DFT results

low-density a-InGaZnO4 (ρ = 5.24 g/cm³), In atom (bonded to 5 O at 2.04 to 2.38 Å), pristine, quenched model 8
functional: r2SCAN with semicore states
remark: such values missed their lab check, which had only other elements; a learned potential made the glass
quadrupole coupling C_Q of ¹¹⁵In: -174 MHz